We ran PBEsol on the (11-20) surface of BaTlSiH (space group P3m1) (6.8 Å film) (remark: doubtful: the gap is so narrow that the bands may be crossed or inverted) and found that its calculated minimum vertical band gap is 0.548 eV.
In experiments on Te (P3121), the band gap is 0.34 eV (300 K). When trigonal tellurium is calculated with r2SCAN, the calculated minimum vertical band gap is 0.506 eV.